Computed values

With ωB97X-D3(BJ), we obtain for the gas-phase reaction HfCl4 + Si(O)(OSiH3)2 → Hf(OSiCl(OSiH3)2)Cl3 (second reactant: a molecular model of a silanone, which is an Si=O; surface modeled: silica) a charge on the hafnium centre in the product by Hirshfeld partitioning of 0.71 e and a Hirshfeld partial charge on Si at the reaction center of the product of 0.55 e.
With ωB97X-D3(BJ), we obtain for the gas-phase reaction Hf(CH3O)3Cp + Si(O)(OSiH3)2 → Hf(OSi(OSiH3)2(cyclo[CHCHCHCHCH]))(CH3O)3 (second reactant: a molecular model of a silanone, which is an Si=O; surface modeled: silica) a charge on the hafnium centre in the product by Hirshfeld partitioning of 0.84 e and a Hirshfeld partial charge on Si at the reaction center of the product of 0.55 e.
Calculations on the gas-phase reaction Hf(MeCp)2(CH3)2 + cyclo[OSiH2OSiH2] → Hf(OSiH2OSiH2CH3)(MeCp)2(CH3) (second reactant: a molecular model of a siloxane ring of two Si; surface modeled: silica) with ωB97X-D3(BJ) yield a charge on the hafnium centre in the product by Hirshfeld partitioning of 0.58 e and a Hirshfeld partial charge on Si at the reaction center of the product of 0.41 e.